- h-BN [P63/mmc], at 1 GPa: r2SCAN+rVV10 calculated band gap Eg 3.99 eV [expt.: BN (hexagonal, P63/mmc) at ambient pressure: band gap = 6.4 eV (approximate)]
- Al2BiLuO6 [Fm-3m], under 6 GPa: DFT-PBE calculated band gap Eg 2.15 eV
- ordered MoSe1.25S0.75 [Cm], uniaxial [010] strain of +1%, laterally clamped: GFN1-xTB (tight binding) calculated band gap Eg 0.99 eV
- cubic rubidium cadmium chloride: r2SCAN0 calculated band gap Eg 4.35 eV
- NbBiK2O6 [P4/mmm]: LAK calculated band gap Eg 0.00 eV
- Ge5SiN8 [R-3m]: WC calculated band gap Eg 2.12 eV
- Mg5PbS3Se3 [Cm]: r2SCAN0 calculated band gap Eg 3.83 eV
- PdRu3Ge4 [Pm]: DFT-PBEsol calculated band gap Eg 0.00 eV